DFT results

| Formula | Symmetry | Theory | Remark | Result |
|---|---|---|---|---|
| Au4RhSc5 | P4/mmm | r2SCAN meta-GGA | - | d_NN(Sc–Rh) 2.82 angstrom; d_NN(Sc–Au) 2.91 angstrom |
| Cr4CoTe8 | P-3m1 | r2SCAN meta-GGA | metallic, and in good metals electrons carry most of the heat | B/G 1.82; longitudinal speed of sound 3.39 km/s; shear-wave speed c_s 1.91 km/s; Debye sound velocity v_D 2.12 km/s; θ_Debye 216 K; glass limit of κ_lat 0.47 W/m-K |
| Y3Ag2Zn9 | Immm | r2SCAN meta-GGA | - | single-crystal elastic constant C44 43.5 GPa; single-crystal elastic constant C55 32.4 GPa; single-crystal elastic constant C66 46.8 GPa |
| PtRuMnTa | Pmmm | r2SCAN meta-GGA | - | Fermi-level density of states g(E_F) in the presence of SOC 0.51 per eV per atom; cohesive energy per atom with spin-orbit coupling (SOC) 6.01 eV/atom |
| BaCu4S3 | Pnma | r2SCAN meta-GGA | - | E above hull 10 meV per atom; cohesive energy (E_coh) 4.10 eV/atom; ρ 5.54 g/cm3 |
| Bi2Sr6AsP | P2_1/c | r2SCAN+rVV10 | - | magnitude of the As quadrupole coupling constant 28.9 MHz; max. NQR freq. (As) 16.3 MHz; electric field gradient V_zz at P 1.49 ×10²¹ V/m²; EFG asymmetry (P) 0.92 |
| Cu2K6O5 | C2/m | r2SCAN+U | - | mean atoms-in-molecules (AIM) charge on K 0.80 e; mean atoms-in-molecules (AIM) charge on Cu 0.87 e; mean atoms-in-molecules (AIM) charge on O -1.31 e |
| SnPdNa2F8 | P-1 | r2SCAN meta-GGA | - | per-atom electron population of the occupied Pd(4d) states 8.4; occupied Pd 4d band center relative to the valence band maximum -1.16 eV; per-atom electron population of the occupied Sn(5s) states 0.5; occupied Sn 5s band center relative to the valence band maximum -8.27 eV; per-atom electron population of the occupied Sn(5p) states 0.7; occupied Sn 5p band center relative to the valence band maximum -5.89 eV |
| Al3CuSc2 | Pmm2 | r2SCAN meta-GGA | - | wavelength of the reflectance dip 400 nm; reflectance at the dip minimum 41 % |
| Sc5Co2Bi | I4/mcm | r2SCAN meta-GGA | - | theoretical SOC-corrected band gap 0.00 eV |
| Cu2CaSr | R3m | r2SCAN+rVV10 | - | per-atom electron population of the occupied Cu(3d) states 9.9; occupied Cu 3d band center relative to the Fermi level -3.14 eV |
| SnGaSc4N | Cmcm | r2SCAN meta-GGA | - | interband contribution to ε_2 at 0.5 eV 13; interband contribution to ε_2 at 0.75 eV 27; interband contribution to ε_2 at 1 eV 27; interband contribution to ε_2 at 1.25 eV 27; interband contribution to ε_2 at 1.5 eV 29; interband contribution to ε_2 at 2 eV 14 |
| (C4H6O2N2)(C4H4O4) | P-1 | r2SCAN + SOC | - | SOC-induced valence-band spin splitting 0.00 meV; VB spin-splitting coefficient α 0.00 eV Å; conduction-electron spin splitting 0.00 meV; k-linear conduction-band spin-splitting coefficient 0.00 eV Å |
| UBa2KO5 | Immm | r2SCAN+U | - | d_NN(U–O) 2.15 angstrom; d_NN(Ba–O) 2.58 angstrom; d_NN(K–O) 3.26 angstrom |
| C12H8Cl2N2Pb | C2/c | HSE06 hybrid DFT | - | theoretical bandgap 3.21 eV |
| InZnPdTi | F-43m | r2SCAN meta-GGA | - | single-crystal elastic constant C11 137 GPa; single-crystal elastic constant C12 130 GPa; single-crystal elastic constant C44 69.6 GPa |
| AgCuCa2 | Amm2 | r2SCAN meta-GGA | - | Ca 3d partial density of states at the Fermi level per eV per Ca atom 0.53; Cu 3d partial density of states at the Fermi level per eV per Cu atom 0.055; Ag 4d partial density of states at the Fermi level per eV per Ag atom 0.031 |
| Sn3IrRh2La3 | P-62m | r2SCAN meta-GGA | - | per-atom electron population of the occupied La(5d) states 2.2; occupied La 5d band center relative to the Fermi level -2.37 eV; per-atom electron population of the occupied La(4f) states 0.2; occupied La 4f band center relative to the Fermi level -1.64 eV; per-atom electron population of the occupied Rh(4d) states 8.4; occupied Rh 4d band center relative to the Fermi level -2.14 eV |
| HoN (holmium mononitride) | Fm-3m | r2SCAN meta-GGA | - | CBM effective mass 0.19 mₑ |
| Hf3VC2As2 | P3m1 | r2SCAN meta-GGA | - | mean atoms-in-molecules (AIM) charge on Hf 1.84 e; mean atoms-in-molecules (AIM) charge on V 1.34 e; mean atoms-in-molecules (AIM) charge on C -2.10 e; mean atoms-in-molecules (AIM) charge on As -1.33 e |
| TlH4Cl | C2/m | r2SCAN+rVV10 | - | in-plane conduction-band effective mass 0.57 mₑ; electron DOS mass m_de 1.2 mₑ; effective conduction band density of states (300 K) 3.1e+19 cm⁻³; E_CB2 − E_CB1 0.31 eV; hole mass 0.53 mₑ; hole effective mass parallel to the layers 0.35 mₑ |
| SrAu9In2 | R-3m | r2SCAN meta-GGA | - | mean atoms-in-molecules (AIM) charge on Sr 1.51 e; mean atoms-in-molecules (AIM) charge on Au -0.30 e; mean atoms-in-molecules (AIM) charge on In 0.59 e |
| WFe3Ni12 | P4/mmm | r2SCAN meta-GGA | - | largest sphere-integrated spin magnetic moment 3.24 μ_B |
| RhCoTi2Li2Si2 | P-4m2 | r2SCAN meta-GGA | - | atomic volume 12.3 Å3/atom |